Within r2SCAN, Co7Ge in Im-3m is found to have a FM stabilisation energy with both spin configurations on a common structure of 140.1 meV per magnetic atom, a Δ(E_↑↓ − E_↑↑) per 1% increase in cell volume of -1.18 meV per magnetic atom, a relative volume excess of the ferromagnetic state over the antiparallel spin state of -0.74 % and a moment magnitude with parallel spin alignment relative to that with antiparallel alignment of 1.03.